The (100) surface of Zr2CoNi (P21/m) (9.8 Å film) was studied in DFT (PBEsol), where its surface energy equals 1.71 J/m2.